DFT results

formula	system	theory	remark	result
bare (110) face of NiAl	surface Ni atom (bonded to 6 Al and 4 Ni, and to C of the adsorbate; 0.1 Å below the adsorbate-free surface's top heavy atom; one of 2 alike) beside reacted ZnMe2 (split into CH3Zn (on Al and Ni) and CH3 (on Al and Ni)), adsorbed at an areal density of 1.08/nm²	RPBE ΔSCF on r2SCAN+rVV10 geometries	its lab check passed, but had no case like this; other products may be lower	core-level Ni 2p3/2 binding energy (from the Fermi level, calibrated to one measured line) 852.59 eV; core-level Ni 2p3/2 binding-energy shift (relative to the substrate's own line) -0.29 eV
clean NiSi(010) (Pnma setting, b the shortest axis)	surface Ni atom (bonded to H and 5 Si, and to Si of the adsorbate; 0.2 Å above the adsorbate-free surface's top heavy atom) beside intact adsorbed trisilylamine, adsorbed at an areal density of 0.89/nm²	RPBE ΔSCF on r2SCAN+rVV10 geometries	its lab check passed, but had no case like this; the thin slab distorts; the surface is metastable, as it has a lower form; partly dissociated, with a bond stretched by over 18%; its calibration, in a metal, may not carry over; at best metastable, as a reacted form is lower	core-level Ni 2p3/2 binding energy (from the Fermi level, calibrated to one measured line) 853.14 eV